DFT results

crystal; symmetry; functional; result; observed
Ba2H3NO6; P-62m, no. 189; r²SCAN; "density 4.05 g/cm³; energy above competing phases -10 meV/atom; cohesive energy 4.41 eV/atom"; -
AlCY; Cmcm, no. 63; r²SCAN; "density 4.33 g/cm³; energy above competing phases 3 meV/atom; states at Fermi level 0.12 per eV per atom"; -
In2N; P3m1, no. 156; r2SCAN+rVV10; "density 7.01 g/cm³; energy above competing phases 58 meV/atom; cohesive energy 3.41 eV/atom; states at Fermi level 0.23 per eV per atom"; -
LaBO3; Pnma; r²SCAN; "density 5.30 g/cm³; energy above competing phases -69 meV/atom; cohesive energy 7.07 eV/atom"; LaBO3 (high-temperature monoclinic, P21/m): density 5.12 g/cm³ (X-ray density)
Ba2BiSbO6; R-3; r²SCAN; "density 7.41 g/cm³; energy above competing phases -42 meV/atom; cohesive energy 4.83 eV/atom"; -
Zn(HCO2)2; Imm2; r²SCAN; "density 2.73 g/cm³; energy above competing phases 248 meV/atom; cohesive energy 4.61 eV/atom"; -
C4MoNbSc2; R-3m, no. 166; r²SCAN; "density 5.94 g/cm³; energy above competing phases 12 meV/atom; cohesive energy 6.91 eV/atom; states at Fermi level 0.31 per eV per atom"; -
SrAg2As2; I4/mmm; r²SCAN; "density 6.77 g/cm³; energy above competing phases 41 meV/atom; cohesive energy 3.18 eV/atom; states at Fermi level 0.36 per eV per atom"; -
As2Fe; Pnnm, no. 58; r²SCAN; "density 7.59 g/cm³; energy above competing phases -43 meV/atom; cohesive energy 3.60 eV/atom"; density 7.476 g/cm³ (loellingite, 299 K, X-ray cell volume)
NaP2Sn2; R-3m, no. 166; r²SCAN; "density 4.45 g/cm³; energy above competing phases -15 meV/atom; cohesive energy 3.16 eV/atom; states at Fermi level 0.27 per eV per atom"; -
P2S6Sn; C2, no. 5; r2SCAN+rVV10; "density 3.00 g/cm³; energy above competing phases -43 meV/atom; cohesive energy 3.59 eV/atom; states at Fermi level 0.00 per eV per atom"; -
Ge2Na2NiRh; P-4m2, no. 115; GGA-PBEsol; "density 5.30 g/cm³; states at Fermi level 0.61 per eV per atom"; -
Br6HgTl4; P4/mnc, no. 128; r2SCAN+rVV10; "density 7.29 g/cm³; energy above competing phases -14 meV/atom; cohesive energy 2.60 eV/atom"; -
LiNiN; P-6m2; GGA-PBEsol; "density 3.56 g/cm³; states at Fermi level 0.54 per eV per atom"; -
InNa5O4; Pmmn, no. 59; r²SCAN; "density 3.21 g/cm³; energy above competing phases 6 meV/atom; cohesive energy 3.48 eV/atom"; -
AsSTh2; P4/mmm, no. 123; r²SCAN; "density 9.34 g/cm³; energy above competing phases 21 meV/atom; cohesive energy 6.23 eV/atom; states at Fermi level 0.62 per eV per atom"; -